Computed values

Formula	Space group	System	Method	Result	lab value
Hf7OsO16	Fm-3m, cubic	-	r²SCAN0	mass density 11.19 g/cm³	-
Ag2CdSiSe4	I-42m, tetragonal	-	r²SCAN+rVV10	mass density 5.52 g/cm³; E_hull (compound itself excluded from the hull) 30 meV atom⁻¹; E_coh per atom 3.32 eV atom⁻¹	-
PtZr32Te31	Cm, monoclinic	treated as non-magnetic	DFT (r2SCAN)	mass density 7.44 g/cm³; E_coh per atom 5.02 eV atom⁻¹; total DOS at the Fermi energy 0.415 per eV per atom	-
SrInBi2	P4/nmm	-	r²SCAN+rVV10	mass density 8.12 g/cm³; E_hull (compound itself excluded from the hull) 86 meV atom⁻¹; E_coh per atom 2.91 eV atom⁻¹; total DOS at the Fermi energy 0.39 per eV per atom	-
rock-salt scandium antimonide	-	-	r²SCAN+rVV10	mass density 5.50 g/cm³; E_hull (compound itself excluded from the hull) -199 meV atom⁻¹; E_coh per atom 4.64 eV atom⁻¹; total DOS at the Fermi energy 0.15 per eV per atom	cohesive energy 774 kJ/mol (heats of formation)
CuGaTeS	Cc, monoclinic	-	DFT (r2SCAN)	mass density 5.38 g/cm³; E_hull (compound itself excluded from the hull) 40 meV atom⁻¹; E_coh per atom 3.47 eV atom⁻¹	-
Sr4Nb2O9	P6_3/m, hexagonal	-	DFT (r2SCAN)	mass density 4.80 g/cm³; E_hull (compound itself excluded from the hull) -5 meV atom⁻¹; E_coh per atom 6.22 eV atom⁻¹	-
Ba24Bi15O60(NO4)	R3m, rhombohedral	-	DFT (r2SCAN)	mass density 6.54 g/cm³; E_hull (compound itself excluded from the hull) 111 meV atom⁻¹; E_coh per atom 4.48 eV atom⁻¹	-
ordered Mg0.25Hg0.25Zn0.5S	I-4, tetragonal	-	DFT (r2SCAN)	mass density 4.62 g/cm³; E_hull (compound itself excluded from the hull) 23 meV atom⁻¹; E_coh per atom 3.05 eV atom⁻¹	-
ordered Cd0.5Zn0.5Sb	P2_12_12_1, orthorhombic	-	r²SCAN+rVV10	mass density 6.63 g/cm³; E_hull (compound itself excluded from the hull) 21 meV atom⁻¹; E_coh per atom 2.20 eV atom⁻¹	-
YCoSn	Pnma	-	DFT (r2SCAN)	mass density 6.99 g/cm³; E_hull (compound itself excluded from the hull) 64 meV atom⁻¹; E_coh per atom 4.52 eV atom⁻¹; total DOS at the Fermi energy 0.52 per eV per atom	-
Hf5TaC4	C2/m, monoclinic	-	DFT (LDA)	mass density 13.48 g/cm³; E_hull (compound itself excluded from the hull) 79 meV atom⁻¹; total DOS at the Fermi energy 0.58 per eV per atom	-